Simulation summary

According to r²SCAN+rVV10, orthorhombic LaPS (space group Pnma) has a density of 4.85 g/cm³, an energy relative to competing phases of -70 meV atom⁻¹ and an atomisation energy per atom of 5.54 eV/atom. According to r2SCAN, monoclinic Ti$_5$O (space group C2/c) has a density of 4.75 g/cm³, an energy relative to competing phases of 12 meV atom⁻¹, an atomisation energy per atom of 5.39 eV/atom and an electronic DOS g(E$_F$) of 0.64 per eV per atom.